formula, symmetry, functional, remark, magnetic moment [μB per atom]
cubic gadolinium gallium oxide (Gd3GaO), Pm-3m, GGA-PBEsol, not the ground state, 4.26